DFT results

Calculations on Bi2SF4 (space group R-3m) with r²SCAN+rVV10 yield a formation energy of -2.08 eV per atom.
With r²SCAN+rVV10, we obtain for Zn4In3GaAs4Te4 (space group Cm) a formation energy of -0.44 eV per atom.